{"compound": "ordered Si₀.₅Ge₀.₅", "space_group": "R-3m", "system": "(10-10)-oriented surface, H-terminated 3.4 Å slab", "method": "MACE-MPA-0 (machine-learned potential)", "surface formation energy with respect to the bulk and H₂ molecules [J/m^2]": 0.234}
{"compound": "elemental silicon", "system": "(001)-oriented surface, H-terminated 9.6 Å slab", "method": "SCAN", "remark": "doubtful: it includes the strain energy of another functional's geometry", "surface formation energy with respect to the bulk and H₂ molecules [J/m^2]": 0.441}
{"compound": "2H-germanium", "system": "(10-10)-oriented surface, H-terminated 10.4 Å slab", "method": "GGA-PBEsol", "surface formation energy with respect to the bulk and H₂ molecules [J/m^2]": 0.332}
{"compound": "zinc blende carborundum", "system": "(110)-oriented surface, H-terminated 15.5 Å slab", "method": "MACE-MPA-0 (machine-learned potential)", "surface formation energy with respect to the bulk and H₂ molecules [J/m^2]": -0.394}